First-principles data

1. monoclinic aluminum niobate, (1 1 1) surface, outermost layer O, subsurface NbO and Al, from the bulk band edges: hybrid DFT (HSE06) VBM depth below vacuum 8.46 eV
2. KOH·4H2O [P21/c], (11-1) surface, ending in O over KH3, from the bulk band edges: hybrid DFT (HSE06) VBM depth below vacuum 7.41 eV
3. AlGa₃P₄ [P4̄3m], (1 0 0) surface, outermost layer a half-occupied layer of Ga, subsurface 2 P, from the bulk band edges: hybrid DFT (HSE06) VBM depth below vacuum 5.43 eV
4. Ba2MgTeO6 [Fm-3m], (100) surface, ending in half a plane of Ba over O, from the bulk band edges: DFT (r2SCAN) VBM depth below vacuum 4.20 eV
5. Cl₂O₇Sm₂Ta₂ [C2/m], (1 0 0) surface, outermost layer Cl (out of OCl), subsurface Sm, O (out of OCl) and O, from the bulk band edges: DFT (r2SCAN) (remark: 4f levels left out) VBM depth below vacuum 8.11 eV
6. PbTe₂ [Pa3̄], (1 1 0) surface, outermost layer a half-occupied layer of Pb₂Te₂, subsurface Te, from the bulk band edges: r²SCAN+rVV10 VBM depth below vacuum 4.10 eV
7. yttrium disilicate (Y₂Si₂O₇) [Pnma], (1 0 0) surface, outermost layer 2 O, subsurface Si, from the bulk band edges: DFT (r2SCAN) VBM depth below vacuum 8.33 eV
8. ZnScRhO4 [Imma], (110) surface, ending in half a plane of Zn over 2 O, from the bulk band edges: hybrid DFT (HSE06) VBM depth below vacuum 5.35 eV
9. Ca₃InP₃ [Pnma], (1 0 0) surface, outermost layer a half-occupied layer of P, subsurface Ca, Ca, P, Ca, InP, InP, Ca, P, Ca, Ca and 2 P, from the bulk band edges: DFT (r2SCAN) VBM depth below vacuum 3.61 eV
10. quartz-type germanium dioxide, (011̄1) surface, outermost layer O, subsurface GeO, from the bulk band edges: DFT (r2SCAN) VBM depth below vacuum 10.16 eV
11. BNa₂O₅U [Cmcm], (1 1 0) surface, outermost layer O, subsurface U, from the bulk band edges: r²SCAN+U VBM depth below vacuum 4.47 eV
12. Gd₃NbO₇ [P1̄], (0 1 0) surface, outermost layer a half-occupied layer of O, subsurface 2 O, O, Gd₂Nb₂, O, 2 O, 2 O and 2 O, from the bulk band edges: hybrid DFT (HSE06) VBM depth below vacuum 7.33 eV
13. YCrTeO6 [P-31c], (0001) surface, ending in half a plane of Y over 3 O, from the bulk band edges: r²SCAN+U VBM depth below vacuum 7.04 eV
14. AlCa₂O₆Sb [P2₁/c], (0 1 0) surface, outermost layer 2 O, subsurface Ca, from the bulk band edges: DFT (r2SCAN) VBM depth below vacuum 7.18 eV
15. niobium dioxide (NbO₂) [P2₁/c], (0 1 0) surface, outermost layer O, subsurface O and Nb, from the bulk band edges: hybrid DFT (HSE06) VBM depth below vacuum 5.58 eV
16. RuSi₂ [Cmce], (1 0 0) surface, outermost layer Ru, subsurface 4 Si, from the bulk band edges: DFT (r2SCAN) VBM depth below vacuum 4.23 eV